transition-state theory on r2SCAN+rVV10 predicts that the reaction Mn(EtCp)2 → Mn(EtCp)* + EtCp* (Mn(EtCp)2 = bis(ethylcyclopentadienyl)manganese) on bare TiN(100) surface (1.16 nm² periodic slab, gas held at 10 Pa) (remark: this method missed its lab check on sticking probabilities; a higher saddle may lie on the way; a lower path may exist; a structure isn't fully relaxed; crowded by its periodic images; the adsorbed molecule has a nearly broken bond; the gas's spin state is unsure) has a lg(r_f / s⁻¹) per site, reverse reaction excluded, T = 250 °C of 4.2.
transition-state theory on r2SCAN+rVV10 gives the reaction HfCl4 → HfCl3* + Cl* at a full inhibitor layer of butylphosphonic acid (bound by BuPO3H2 → PC4H10O3* + H*; 2.8 per nm²), less one molecule per cell, on wurtzite CoO(0001) with 5.7 bridging OH per nm² (a model of native cobalt oxide) (1.40 nm² periodic slab, gas held at 10 Pa) (remark: not checked against measurements; from a constrained structure, not a true saddle; no saddle was found; with estimated vibrations) a lg(r_f / s⁻¹) per site, reverse reaction excluded, T = 250 °C of 4.1.
transition-state theory on r2SCAN+rVV10 gives the reaction Mo(PhEt)2 → Mo(PhEt)* + PhEt* (Mo(PhEt)2 = bis(ethylbenzene)molybdenum) on clean Cu(111) (1.48 nm² periodic slab, gas held at 10 Pa) (remark: this method missed its lab check on sticking probabilities; a structure isn't fully relaxed; crowded by its periodic images; the adsorbed molecule is an ion; the path was followed in a higher electronic state; the saddle covers only part of the step) a lg(r_f / s⁻¹) per site, reverse reaction excluded, T = 250 °C of -0.5.
transition-state theory on rev-vdW-DF2//r2SCAN+rVV10 gives the reaction MoCl5 → MoCl4* + Cl* at a full inhibitor layer of butylphosphonic acid (bound by BuPO3H2 → PC4H10O3* + ½ H2; 5.2 per nm²), less one molecule per cell, on bare cubic TaN(100), distorted (1.54 nm² cell, gas at 10 Pa) (remark: not checked against measurements; each molecule is taken to wait as the bound ion; from a constrained structure, not a true saddle; its electronic state is in doubt; the adsorbed precursor is ionized, so this holds only at about one per cell; the ideal slab's distortion is peculiar to this cell; the reference layer relaxed to a lower form; the top may be a constrained point on the way into the layer; with estimated vibrations) a lg(r_f / s⁻¹) per site, reverse reaction excluded, T = 400 °C of 0.0.